Computed values

Task: estimate the DFT-PBEsol result for the (10-10) surface of ReRu (R-3m) (5.5 Å film).
Answer: γ_surf 3.4 J m-2

Task: estimate the PBEsol+D3(BJ) result for the (110) surface plane of chalcopyrite MgSnAs2 (8.7 Å slab) (remark: doubtful: it includes the strain energy of another functional's geometry).
Answer: γ_surf 0.8 J m-2

Q: What does DFT-PBEsol give for the (11-20) surface plane of Ga2Al3As5 (Cm, No. 8) (8.0 Å slab)?
A: The γ_surf is 0.8 J m-2.

Task: estimate the DFT-PBEsol result for the (110) surface plane of Fe3Sn (Fm-3m, No. 225) (8.4 Å slab).
Answer: γ_surf 1.7 J m-2

Q: What does DFT-PBE give for the (110) surface plane of Al (aluminium) (5.6 Å slab) (remark: doubtful: it includes the strain energy of another functional's geometry)?
A: The γ_surf is 0.9 J m-2.
As measured, Al (Fm-3m) has a mean surface energy of 1.14 J/m² (at 23-32% of melting temperature, possibly oxidized surface, void annealing).

Q: What does DFT-r2SCAN give for the (11-20) surface of Si2CGe (R3m) (10.0 Å film) (remark: doubtful: it includes the strain energy of another functional's geometry)?
A: The γ_surf is 0.4 J m-2.

Q: What does DFT-r2SCAN give for the (110) surface plane of Hf4TiN5 (I4/mmm, No. 139) (4.5 Å slab) (remark: doubtful: it includes the strain energy of another functional's geometry)?
A: The γ_surf is 1.6 J m-2.

Task: estimate the SevenNet-l3i5 (machine-learned potential) result for the (001) surface plane of m-hafnium dioxide (10.5 Å slab).
Answer: γ_surf 1.3 J m-2

Task: estimate the DFT-PBEsol result for the (11-20) surface plane of Cd2Zn3S3Te2 (R3m, No. 160) (4.1 Å slab).
Answer: γ_surf 0.2 J m-2

Q: What does DFT-PBEsol give for the (10-10) surface of WMoC2 (P-3m1) (7.6 Å film) (remark: doubtful: it includes the strain energy of another functional's geometry)?
A: The γ_surf is 2.7 J m-2.

Task: estimate the DFT-r2SCAN result for the (010) surface plane of ScAl5N6 (C2/m, No. 12) (8.8 Å slab).
Answer: γ_surf 3.7 J m-2

Q: What does DFT-PBEsol give for the (10-10) surface plane of hexagonal cadmium(II) sulfide (14.3 Å slab)?
A: The γ_surf is 0.4 J m-2.